Calculated properties

LDA+SOC gives FeIr2W (100) (I4/mmm, no. 139) (3.8 Å film) (remark: doubtful: it includes the strain energy of another functional's geometry) a surface energy σ of 3.53 J m⁻².